Computed values

Calculations on a Si dangling bond (backed by one Ge, one O and one Si) near the interface of HfO2/SiO2 on Si0.75Ge0.25(001) strained to Si (0.6 Å into the Si0.75Ge0.25 from interface 1, the upper (001) face of Si0.75Ge0.25 against SiO2, total charge 0, reaction: Si-H + NH3 → Si-NH2 + H2) with HISS (remark: one path at one site in one model; an end point may not be fully relaxed; the path dips below its end; the products have a lower arrangement; not checked against measurements) yield a final-state energy relative to the isolated neutral passivated site and gas-phase NH$_3$ of 1.01 eV.